Task: estimate the r²SCAN result for CaY2Te4 (Pnma).
Answer: E_form -1.7 eV atom⁻¹

Task: estimate the r2SCAN+rVV10 result for Bi4Ba8OF2 (I4/mmm, #139).
Answer: E_form -2.0 eV atom⁻¹

Q: What does r2SCAN+rVV10 give for alpha-tetraphosphorus pentasulfide?
A: The E_form is -0.2 eV atom⁻¹.
In the lab, it shows a formation enthalpy of -72.8 kcal/mol (298 K).

Task: estimate the r2SCAN+rVV10 result for BaAg2GeS4 (I-42m).
Answer: E_form -0.9 eV atom⁻¹

Q: What does r²SCAN give for Ca3MoO6 (P21/c)?
A: The E_form is -2.9 eV atom⁻¹.

Task: estimate the r2SCAN+rVV10 result for LiSb4Te7 (P-3m1, #164).
Answer: E_form -0.2 eV atom⁻¹

Task: estimate the HSE result for kesterite SnBeCu2Se4.
Answer: E_form -0.5 eV atom⁻¹

Q: What does r2SCAN+rVV10 give for AlGaCu2Te4 (I-4, #82)?
A: The E_form is -0.4 eV atom⁻¹.

Q: What does r2SCAN+rVV10 give for MgTeO4 (P2/c)?
A: The E_form is -1.8 eV atom⁻¹.

Q: What does r2SCAN+rVV10 give for SnSr3Li (Cmcm, #63)?
A: The E_form is -0.4 eV atom⁻¹.

Q: What does r²SCAN give for CrB-type ScSi (Cmcm)?
A: The E_form is -0.9 eV atom⁻¹.

Task: estimate the r²SCAN result for rubidium beryllium phosphate (RbBePO4) (Pna21, #33).
Answer: E_form -2.7 eV atom⁻¹

Q: What does r²SCAN give for Zr2O9As2 (C2/m, #12)?
A: The E_form is -2.5 eV atom⁻¹.

Task: estimate the r²SCAN result for Zn2Au3Ba (Cmcm, #63).
Answer: E_form -0.6 eV atom⁻¹

Q: What does r2SCAN+rVV10 give for Ga2Sb2Te5 (P-3m1, #164)?
A: The E_form is -0.1 eV atom⁻¹.

Q: What does r²SCAN give for Sn7Ce3 (Cmmm, #65)?
A: The E_form is -0.6 eV atom⁻¹.

Q: What does r²SCAN give for NiRe3Ti4 (Im-3m, #229)?
A: The E_form is -0.4 eV atom⁻¹.

Task: estimate the r2SCAN+U result for VO(SeO3) (P21/c).
Answer: E_form -1.7 eV atom⁻¹

Q: What does r²SCAN give for TmPdAl (Pnma)?
A: The E_form is -0.9 eV atom⁻¹.

Q: What does r2SCANh give for lithium orthoantimonate (Li3SbO4) (P2/c, #13)?
A: The E_form is -2.0 eV atom⁻¹.

Q: What does r²SCAN give for HoRu2SiC (Cmcm)?
A: The E_form is -0.7 eV atom⁻¹.

Q: What does r²SCAN give for SrMgZnSn2 (P4/nmm)?
A: The E_form is -0.5 eV atom⁻¹.

Task: estimate the r²SCAN result for Ba4O3 (R-3m, #166).
Answer: E_form -2.3 eV atom⁻¹

Task: estimate the optB86b-vdW result for Pt3Se4 (R-3m).
Answer: E_form -0.3 eV atom⁻¹

Q: What does r2SCAN+rVV10 give for Bi3NdS6 (P21/m, #11)?
A: The E_form is -0.9 eV atom⁻¹.

Q: What does r²SCAN give for V2Sb24O41 (P222, #16)?
A: The E_form is -1.5 eV atom⁻¹.

Q: What does HSE give for MgBi4O9 (P2/c, #13)?
A: The E_form is -1.1 eV atom⁻¹.

Q: What does r²SCAN give for Hg4Te3S (I-42m, #121)?
A: The E_form is -0.2 eV atom⁻¹.

Task: estimate the r2SCAN+rVV10 result for Rb3SbSe4 (Pnma, #62).
Answer: E_form -1.0 eV atom⁻¹

Q: What does r²SCAN give for IrMg2CuO6 (P21/c, #14)?
A: The E_form is -1.6 eV atom⁻¹.

Task: estimate the r2SCAN+rVV10 result for Nb6Cd3O11 (P-3m1, #164).
Answer: E_form -2.2 eV atom⁻¹

Task: estimate the r²SCAN result for BaGaBi2 (C2/c).
Answer: E_form -0.6 eV atom⁻¹